| formula | case | method | remark | O 1s core-electron binding energy (CEBE) from the adsorbate-free substrate's vacuum level on a scale anchored to one measured line [eV] | O 1s binding energy shift relative to the substrate peak [eV] | O 1s initial-state shift vs. the substrate line [eV] | final-state component of the O 1s CLS (referenced to the substrate line) [eV] |
|---|---|---|---|---|---|---|---|
| OH-terminated α-cristobalite SiO₂(101) bearing 4.9 single Si–OH groups per square nanometer | O atom (in C2H7HfO3; bonded to C and Hf; accepting an H bond from O; one of 2 alike) of the adsorbed product of the step O-Hf(OMe)3* + H2O → O-Hf(OH)(OMe)2* + MeOH (earlier: Hf(OMe)4 monomer binds at O-H and loses OMe as MeOH), at a coverage of 0.61/nm² | r²SCAN ΔSCF on r²SCAN+rVV10 geometries | its lab check passed, but had no case like this; the product may have lower forms | 537.18 | -0.79 | -0.33 | -0.46 |